{"compound": "Sr2ScRuO6", "space_group": "Fm-3m", "method": "mBEEF", "remark": "not the ground state", "formation energy per atom [eV atom⁻¹]": -2.75}
{"compound": "Y4HfZrN6 (yttrium hafnium zirconium nitride)", "space_group": "C2/m", "system": "ε_biax = -3.6% in the (001) plane", "method": "r²SCAN", "lowest zone-center optical phonon frequency (negative if imaginary) [1/cm]": 132.2}
{"compound": "Ca2Mg2SnGe (calcium magnesium tin germanide)", "space_group": "Imma", "method": "LDA", "computed band gap Eg [eV]": 0.00}
{"compound": "Zr-Zn compound ZrZn3", "space_group": "Pm-3m", "method": "r²SCAN", "mean density of states in a window of roughly ±0.2 eV centred on EF [states/eV per atom]": 0.614, "average Fermi velocity [10⁵ m/s]": 4.644, "direction-averaged ωp [eV]": 4.956, "(ρλ)_avg over directions [10⁻¹⁶ Ω m²]": 10.54}
{"compound": "Cs2PtI2Br2", "space_group": "Pmm2", "method": "PBEsol", "V/N [Å^3/atom]": 44.4}
{"compound": "AgZnAlS3", "space_group": "Cm", "method": "rev-vdW-DF2", "formation energy per atom [eV atom⁻¹]": -0.85}
{"compound": "TaReS3Te", "space_group": "P3m1", "method": "r2SCAN+D3(BJ)", "magnetic moment [μ_B/atom]": 0.17}
{"compound": "NaCdPO4", "space_group": "I-4", "method": "r2SCAN+D3(BJ)", "average electronic part of the relative permittivity": 2.455, "polarization-averaged long-wavelength refractive index": 1.567, "birefringence (ne − no)": 0.001}
{"compound": "MgHgTe2", "space_group": "P-4m2", "method": "HSE06", "computed direct gap Eg,dir [eV]": 1.393}
{"compound": "Al3GaAs2Sb2", "space_group": "C2", "method": "HSE06", "density [g/cm3]": 4.358, "mean nearest-neighbour distance [angstrom]": 2.520, "lattice parameter a [angstrom]": 13.21, "b [angstrom]": 5.925, "unit-cell parameter c [angstrom]": 5.926, "lattice parameter β (conventional cell) [deg]": 116.6}
{"compound": "RbIF2", "space_group": "P63/mmc", "method": "PBEsol", "εs": 5.6}
{"compound": "Be2CdZnTe2Se2", "space_group": "Pmm2", "method": "PBEsol", "remark": "without LO-TO splitting", "highest Γ-point phonon frequency [1/cm]": 472}